Computed values

At the r2SCAN level, A15 Cr<sub>3</sub>Pt (pressure: 1.5 GPa) shows a wavenumber of the lowest-lying optical phonon at the Brillouin zone centre (negative if imaginary) of 82.49 cm^-1.
At the r2SCAN level, AuLaSn (space group P6<sub>3</sub>mc, no. 186) (under biaxial strain of -2% in the (0001) plane) shows a wavenumber of the lowest-lying optical phonon at the Brillouin zone centre (negative if imaginary) of 51.80 cm^-1.
At the LDA level, GeP<sub>2</sub>Sn (space group I-42d, no. 122) shows a wavenumber of the lowest-lying optical phonon at the Brillouin zone centre (negative if imaginary) of 61.54 cm^-1.
According to SevenNet-l3i5+D3(BJ) (machine-learned potential), HgO<sub>6</sub>Sn<sub>2</sub>Zn (space group R3, no. 146) has a wavenumber of the lowest-lying optical phonon at the Brillouin zone centre (negative if imaginary) of 66.46 cm^-1.
According to PET-OMat-S (machine-learned potential), CdHg<sub>4</sub>Se<sub>2</sub>Te<sub>3</sub> (space group Imm2, no. 44) (under biaxial strain of +1% in the (010) plane) has a wavenumber of the lowest-lying optical phonon at the Brillouin zone centre (negative if imaginary) of 20.85 cm^-1.
At the PET-OMat-S (machine-learned potential) level, As<sub>3</sub>In<sub>4</sub>N (space group Pmm2, no. 25) shows a wavenumber of the lowest-lying optical phonon at the Brillouin zone centre (negative if imaginary) of 42.42 cm^-1.
According to MACE-MPA-0 (machine-learned potential), Ca3CuAl3Si2 (space group P-62m) has a wavenumber of the lowest-lying optical phonon at the Brillouin zone centre (negative if imaginary) of 73.18 cm^-1.
According to r2SCAN, K<sub>2</sub>PtS<sub>2</sub> (space group Cmc2<sub>1</sub>, no. 36) has a wavenumber of the lowest-lying optical phonon at the Brillouin zone centre (negative if imaginary) of 21.50 cm^-1, a mean electronic dielectric constant ε<sub>∞</sub> of 4.848 and a n<sub>∞</sub> (orientational average) of 2.202.
According to r2SCAN, C<sub>3</sub>Lu<sub>2</sub>N<sub>6</sub> (space group R32, no. 155) has a wavenumber of the lowest-lying optical phonon at the Brillouin zone centre (negative if imaginary) of 63.34 cm^-1, a mean electronic dielectric constant ε<sub>∞</sub> of 3.649, a n<sub>∞</sub> (orientational average) of 1.910 and a birefringence n<sub>∥</sub> − n<sub>⊥</sub> relative to the optic axis of 0.588.
At the r2SCAN level, AlAs<sub>2</sub>In<sub>5</sub>P<sub>4</sub> (space group P3m1, no. 156) shows a wavenumber of the lowest-lying optical phonon at the Brillouin zone centre (negative if imaginary) of 33.38 cm^-1.
According to rVV10, FO<sub>2</sub>PbSb (space group P2<sub>1</sub>/m, no. 11) has a wavenumber of the lowest-lying optical phonon at the Brillouin zone centre (negative if imaginary) of 45.00 cm^-1.
According to r2SCAN+D3(BJ), gittinsite (CaO<sub>7</sub>Si<sub>2</sub>Zr) has a wavenumber of the lowest-lying optical phonon at the Brillouin zone centre (negative if imaginary) of 86.63 cm^-1, a mean electronic dielectric constant ε<sub>∞</sub> of 3.174 and a n<sub>∞</sub> (orientational average) of 1.782. Experiment gives CaO7Si2Zr (C2) a refractive index of 1.736 (gittinsite, at 589 nm).
According to PBEsol, Cu<sub>2</sub>S<sub>2</sub>Se<sub>2</sub>TiZn (space group Fmm2, no. 42) has a wavenumber of the lowest-lying optical phonon at the Brillouin zone centre (negative if imaginary) of 56.23 cm^-1.
According to r2SCAN+rVV10, PdPtTe<sub>4</sub> (space group P2<sub>1</sub>/c, no. 14) has a wavenumber of the lowest-lying optical phonon at the Brillouin zone centre (negative if imaginary) of 59.47 cm^-1.
According to PBEsol, NiAs-type aluminum arsenide (space group P6<sub>3</sub>/mmc, no. 194) (+2% axial strain in the [0001] direction) has a wavenumber of the lowest-lying optical phonon at the Brillouin zone centre (negative if imaginary) of 143.5 cm^-1.
According to HSE12s, CaAuZn2Sn (space group I4mm) has a wavenumber of the lowest-lying optical phonon at the Brillouin zone centre (negative if imaginary) of 56.89 cm^-1.